Calculated properties

We ran HSE06 on SnPb4TeS4 (R3m) and found that its calculated band-gap energy is 0.7 eV.